{"formula": "low-density non-crystalline InGaZnO₄ (mass density 5.24 g/cm³)", "case": "O atom (bonded to 3 Ga and 1 Zn; to 1 In, 2 Ga and 1 Zn without the defect; 3.84 Å from the defect) at an O vacancy (charge +2; the missing O was bonded to 1 Ga and 2 Zn; nearest metals Zn at 1.9 Å, Zn at 2.0 Å, Ga at 2.2 Å, Zn at 3.3 Å and Ga at 3.5 Å)", "xc": "LAK on r2SCAN geometries", "remark": "such values missed their lab check; a learned potential made the glass", "¹⁷O C_Q [MHz]": 4.33}